At the an optimally tuned hybrid (PBE-based, with a spin-orbit correction) level, SrBe2N2 [I4/mcm] shows a calculated smallest vertical gap minus fundamental gap at the optimally tuned hybrid level of 0.12 eV.
At the an optimally tuned hybrid (PBE-based) level, calcium peroxide (CaO2) [C2/c] shows a calculated smallest vertical gap minus fundamental gap at the optimally tuned hybrid level of 0.02 eV, a tuned fraction of short-range exact exchange of 37.6 % and a Wannier spread Ω of the orbital used for tuning of 1.76 Å².
At the an optimally tuned hybrid (PBE-based, with a spin-orbit correction) level, CdSeO4·H2O [P2_1/c] shows a calculated smallest vertical gap minus fundamental gap at the optimally tuned hybrid level of 0.00 eV.
At the an optimally tuned hybrid (PBE-based, with a spin-orbit correction) level, LaAuO3 [Pbcm] shows a calculated smallest vertical gap minus fundamental gap at the optimally tuned hybrid level of 0.00 eV.
At the an optimally tuned hybrid (PBE-based, with a spin-orbit correction) level, K2LiSb [Cmcm] shows a calculated smallest vertical gap minus fundamental gap at the optimally tuned hybrid level of 0.10 eV.
At the an optimally tuned hybrid (PBE-based, with a spin-orbit correction) level, LaTh2O4N [R3m] shows a calculated smallest vertical gap minus fundamental gap at the optimally tuned hybrid level of 0.00 eV.
At the an optimally tuned hybrid (PBE-based, with a spin-orbit correction) level, tungsten oxytetrabromide (WOBr4) [I4] shows a calculated smallest vertical gap minus fundamental gap at the optimally tuned hybrid level of 0.00 eV.
At the an optimally tuned hybrid (PBE-based, with a spin-orbit correction) level, chalcopyrite copper gallium sulfide shows a calculated smallest vertical gap minus fundamental gap at the optimally tuned hybrid level of 0.00 eV.